formula & case & method & remark & QCC C_Q for In-115 [MHz] & η (EFG) \\
\hline
a-InGaZnO$_{4}$ at a low density of 5.53 g/cm³ & In atom (neighbours O at 2.06, 2.07, 2.11 and 2.38 Å; H at 1.99 Å; nearest metal Zn at 3.21 Å; 1.99 Å from the defect) at interstitial H (charge -1; as H on metal; nearest metals In at 2.0 Å, In at 2.0 Å, Zn at 2.4 Å, Zn at 2.9 Å and In at 3.1 Å) & HSE06 on r2SCAN geometries & such values missed their lab check, which had only other elements; a learned potential made the glass; usually not the lowest form at this charge & -272 & 0.72 \\